Within DFT-LDA, tetragonal perovskite potassium niobium oxide (+2.25% biaxial strain in the (001) plane) is found to have a ΔE vs. the undeformed cell of 15.83 meV atom⁻¹ and a mean in-plane normal stress in the tension-positive convention of 9.203 GPa.
Within MACE-MPA-0 (machine-learned potential), Nb$_{4}$CN$_{3}$ (Cmmm) is found to have a cell volume per atom of 11.1 Å3/atom.
ordered In$_{0.5}$Ga$_{0.5}$P$_{0.5}$As$_{0.5}$ (P3m1) was studied in DFT (PBEsol), where its theoretical energy gap equals 0.00 eV.
ordered W$_{0.4}$Mo$_{0.6}$N (P-6m2) was studied in PET-MAD-S 1.6 (machine-learned potential), where its ΔH$_{f}$ equals -0.35 eV/atom.
gamma′-Fe$_{4}$C (+3% biaxial strain in the (001) plane) was studied in WC, where its theoretical energy gap equals 0.00 eV.
Within DFT (PBEsol), GaNbC$_{2}$ (P6$_{3}$mc) is found to have a lowest zone-center optical phonon frequency (negative if imaginary) of 81.26 1/cm.
Within GW (G₀W₀@PBEsol), ordered Ga$_{0.75}$Al$_{0.25}$P (Pmm2) (-3% uniaxial strain along [001]) is found to have a theoretical smallest direct gap of 1.869 eV.
Within DFT (PBE), LaNiGa$_{2}$ (Cmmm) (+2.4% uniaxial strain along [010]) is found to have a DOS within ~0.2 eV of E$_{F}$ of 0.708 states/eV per atom, a ΔE vs. the undeformed cell of 4.309 meV atom⁻¹ and a uniaxial normal stress (compression negative) of 3.046 GPa.